DFT results

[DFT (PBEsol)] Sc4C2F (R-3m), neutral Sc vacancy (6-fold site), 28-atom cell, from the pure elements: defect formation enthalpy ΔH_f = 3.0 eV
[optB88-vdW] intermetallic Ca3In12Sn (#123), lead dopant on an indium site (Pb_In) (site 3 of 5), 1-in-24 replacement: N(E) within ~0.4 eV of E_F = 0.496 states/eV per atom
[DFT (r2SCAN)] ytterbium cobalt silicide YbCo2Si2 (#69): N(E) within ~0.4 eV of E_F = 0.424 states/eV per atom
[EAM (force field)] (100)-oriented intermetallic Fe3PtNi2 surface (#65), slab thickness = 3.6 Å: E_surf = 2.2 J m-2
[DFT (PBEsol)] CoNiAu2Sn8 (I4/mmm): ΔH_f = -0.2 eV per atom
[DFT (r2SCAN)] intermetallic PdAu6Cu (#123), neutral oxygen at an interstitial site (O_i), supercell size: 32 atoms, reference: pure elements: defect formation enthalpy ΔH_f = 1.1 eV
[DFT-LDA] VCrGe2O8 (#44): net magnetization = 0.2 Bohr magnetons per atom
[DFT (PBEsol)] intermetallic Ti10PdPt (#12): ρ_calc = 6.774 g/cm^3, nearest-neighbor distance averaged over all atoms = 2.703 angstrom, cell parameter a = 8.703 angstrom, lattice parameter b = 6.461 angstrom, c lattice constant = 7.140 angstrom, conventional-cell β = 107.7 deg
[DFT (PBEsol)] Sc3Ag3TeSe5 (#157): harmonic average of the effective mass of holes over crystal directions = 0.229 mₑ, polycrystalline shear modulus in the Voigt-Reuss-Hill approximation = 24.00 GPa, Hill-averaged Young's modulus = 64.83 GPa, ΔH_mix relative to ScAgTe2 (P-3m1) and ScAgSe2 (P-3m1) = 5.372 meV/atom, ν (Hill average) = 0.350, v_L (polycrystal) = 4.067 km/s
[DFT (r2SCAN)] (110)-oriented double perovskite Ba2CdTeO6 surface, slab thickness = 5.9 Å: electron affinity = 4.3 eV
[vdW-DF-cx+SOC] sodium manganese hydride Na2MnH6 (#225): net magnetization = 0.3 Bohr magnetons per atom
[vdW-DF] AuCoS2 (R-3m), Mn substituting for Co, 1 in 7 (remark: doubtful: the moment doesn't fit the electron count, so bands are partly filled on this k-mesh): total magnetization of the cell = 3.556 Bohr magnetons, largest local spin magnetic moment μ_spin = 3.334 Bohr magnetons